Formula & Space group & Case & Functional & Remark & Result & lab value \\
\hline
2H-GaCuO2 & P63/mmc & neutral Cu vacancy, 32-atom cell & r²SCAN & - & calculated maximum gap around the Fermi energy 1.396 eV; calculated E_gap (HOMO-LUMO) 0.000 eV & undoped GaCuO2 (delafossite): optical gap = 3.6 eV (direct absorption edge) \\
Li-Ru-Zn compound LiRuZn2 & Fm-3m & neutral antisite ruthenium on the lithium sublattice, 32-atom host supercell & PBEsol & - & electronic density of states near the Fermi level (within about 0.4 eV) 0.594 states/eV per atom & - \\
Pt4TeS3Se4 & P3 & neutral selenium-site vacancy (site 2 of 2), 36-atom cell, μi = μi(pure element) & rev-vdW-DF2 & doubtful: it includes the strain energy of another functional's geometry & ΔEf 1.43 eV & - \\
NiCoGeSi(010) surface & Pmc2_1 & 11.6 Å slab & RPBE & - & WF 4.12 eV & - \\
Ba3NP & Pm-3m & - & PBEsol & - & average volume per atom 29.9 Å³ per atom & - \\
WSiGe & Pmmn & - & PBEsol & - & electronic density of states near the Fermi level (within about 0.4 eV) 0.218 states/eV per atom & - \\
AlInAsSb & R3m & gallium-for-aluminum substitution, 1 out of 7 & PET-OMAD-S (machine-learned potential) & - & substitution energy 0.20 eV & - \\
Sc2TaNbO8 & P2 & neutral Sc vacancy (site 2 of 2), 24-atom cell, from the pure elements & MACE-MPA-0+D3(BJ) (machine-learned potential) & - & ΔEf 14.21 eV & - \\